Calculated properties

rev-vdW-DF2 run on H2* → 2 H* on Ir(111) (remark: this method missed its lab check; a stray imaginary mode, so a lower structure may lie near; the saddle is mainly another motion than the bond's breaking) finished: E_TS − E_IS, with the adsorbed reactant as initial state = 0.06 eV, TS energy vs. gas-phase reactant = 0.01 eV
scalar-relativistic LDA run on neutral Na atom interacting with a neutral Fe atom in vacuum, pair energy minus the sum of the isolated-atom energies, lowest state found (remark: not checked against measurements) finished: energy relative to the separated atoms at R = 1 Å = 48.66 eV, energy relative to the separated atoms at R = 1.1 Å = 30.28 eV, energy relative to the separated atoms at R = 1.2 Å = 18.76 eV, energy relative to the separated atoms at R = 1.3 Å = 11.89 eV, energy relative to the separated atoms at R = 1.4 Å = 7.647 eV, energy relative to the separated atoms at R = 1.5 Å = 4.706 eV